Simulation summary

Q³ α-cristobalite SiO2(101) surface (4.9 SiOH nm⁻²), band of the rock of CH3 bonded to Al (5 modes per cell) at the reacting site after the step O-SiMe3* + Al2Me6 → O-Al2Me5* + SiMe4 (earlier: SiMe3(NMe2) binds at O-H and loses NMe2 as HNMe2), slab model with a cell area of 1.6 nm²; r2SCAN+rVV10 (remark: such values missed their lab check in r2SCAN+rVV10; the product may have lower forms; less sure, as it couples to atoms that were held); position of the band's lowest-lying mode in the harmonic approximation: 570 1/cm; max. harmonic freq. in the band: 633 1/cm; vibrational wavenumber (harmonic, probing field normal to the surface): 614 1/cm; harmonic frequency ω as probed by a surface-parallel IR field: 619 1/cm